We ran DFT-r2SCAN on Ni3In2S2 (R-3m) and found that its absorption of a small sphere in water (400 to 700 nm) is 16 μm²/μm³ and its absorption of a small sphere in water (700 to 1350 nm) is 9.1 μm²/μm³.
We ran DFT-r2SCAN on CrIr$_{2}$Mg (P4/mmm) and found that its absorption of a small sphere in water (400 to 700 nm) is 10 μm²/μm³ and its absorption of a small sphere in water (700 to 1350 nm) is 3.1 μm²/μm³.
When LaAg3In2 (Cmmm) is calculated with DFT-r2SCAN, the absorption of a small sphere in water (400 to 700 nm) is 21 μm²/μm³ and the absorption of a small sphere in water (700 to 1350 nm) is 5.5 μm²/μm³.
We ran DFT-r2SCAN on In$_{7}$Sr$_{2}$ (P$\bar{3}$m1) and found that its absorption of a small sphere in water (400 to 700 nm) is 14 μm²/μm³ and its absorption of a small sphere in water (700 to 1350 nm) is 3.3 μm²/μm³.
We ran DFT-r2SCAN on D03-ordered CoFe$_{3}$ and found that its absorption of a small sphere in water (400 to 700 nm) is 15 μm²/μm³ and its absorption of a small sphere in water (700 to 1350 nm) is 5.5 μm²/μm³.
We ran DFT-r2SCAN on Ba$_{2}$CrH$_{6}$ (Fm$\bar{3}$m) and found that its absorption of a small sphere in water (400 to 700 nm) is 6.7 μm²/μm³ and its absorption of a small sphere in water (700 to 1350 nm) is 22 μm²/μm³.
We ran DFT-r2SCAN on Zr6ON2 (Pnnm) and found that its absorption of a small sphere in water (400 to 700 nm) is 16 μm²/μm³ and its absorption of a small sphere in water (700 to 1350 nm) is 6.1 μm²/μm³.
We ran DFT-r2SCAN on GaNiTa$_{4}$ (I422) and found that its absorption of a small sphere in water (400 to 700 nm) is 13 μm²/μm³ and its absorption of a small sphere in water (700 to 1350 nm) is 4.9 μm²/μm³.
We ran DFT-r2SCAN on BTeTi$_{3}$ (P2$_{1}$/m) and found that its absorption of a small sphere in water (400 to 700 nm) is 14 μm²/μm³ and its absorption of a small sphere in water (700 to 1350 nm) is 5.4 μm²/μm³.
When NSZr$_{4}$ (I4$_{1}$md) is calculated with DFT-r2SCAN, the absorption of a small sphere in water (400 to 700 nm) is 15 μm²/μm³ and the absorption of a small sphere in water (700 to 1350 nm) is 5.9 μm²/μm³.
When Mn$_{5}$Mo (F$\bar{4}$3m) is calculated with DFT-r2SCAN, the absorption of a small sphere in water (400 to 700 nm) is 9.6 μm²/μm³ and the absorption of a small sphere in water (700 to 1350 nm) is 2.7 μm²/μm³.
We ran DFT-r2SCAN on AmCuSe$_{2}$ (P3m1) and found that its absorption of a small sphere in water (400 to 700 nm) is 8.8 μm²/μm³ and its absorption of a small sphere in water (700 to 1350 nm) is 12 μm²/μm³.
When Ir$_{3}$SrZn$_{2}$ (P6/mmm) is calculated with DFT-r2SCAN, the absorption of a small sphere in water (400 to 700 nm) is 19 μm²/μm³ and the absorption of a small sphere in water (700 to 1350 nm) is 3.0 μm²/μm³.
We ran DFT-r2SCAN on AlRh$_{7}$ (Fm$\bar{3}$m) and found that its absorption of a small sphere in water (400 to 700 nm) is 9.9 μm²/μm³ and its absorption of a small sphere in water (700 to 1350 nm) is 1.8 μm²/μm³.
We ran DFT-r2SCAN on MgO$_{6}$PtSr$_{2}$ (R$\bar{3}$) and found that its absorption of a small sphere in water (400 to 700 nm) is 7.8 μm²/μm³ and its absorption of a small sphere in water (700 to 1350 nm) is 18 μm²/μm³.
We ran DFT-r2SCAN on Bi$_{2}$SnZr$_{6}$ (P$\bar{6}$2m) and found that its absorption of a small sphere in water (400 to 700 nm) is 16 μm²/μm³ and its absorption of a small sphere in water (700 to 1350 nm) is 3.6 μm²/μm³.